Within RPBE, tetragonal SnPbGe2 in P-4m2 is found to have a min. optical phonon freq. at Γ (imag. as negative) of 40.47 cm^-1.